According to EAM (force field), Au<sub>2</sub>Ag<sub>7</sub> [P-31m] has a compression modulus of 110 GPa. At the r²SCAN+SOC level, Ru substituting for Si in Co3Si [P63/mmc] (1 in 6) shows an electronic DOS in a window of about ±0.4 eV centered on the Fermi energy of 1.170 states/eV per atom. According to rev-vdW-DF2, the (010) surface of HfMoN2 [Pnma] (4.5 Å film) has a work function φ of 4.01 eV. According to BLYP, a Ni atom occupying an Au lattice site (Ni<sub>Au</sub>) (4-fold site) in InAu<sub>7</sub>Ge<sub>2</sub> [I4/mmm] (14.3% Ni) has an electronic DOS in a window of about ±0.4 eV centered on the Fermi energy of 0.465 states/eV per atom.